Computed values

formula; symmetry; functional; remark; ΔH_mix relative to Ba2UMnO6 (Fm-3m) and Ba2UMnS6 (Fm-3m) [meV atom⁻¹]
tetragonal MnUBa2S2O4; I4/mmm; r2SCAN; doubtful: the cell and its end members may not have kept one structure; 52.22
tetragonal MnUBa2S4O2; I4/mmm; PBEsol; doubtful: the cell and its end members may not have kept one structure; -53.55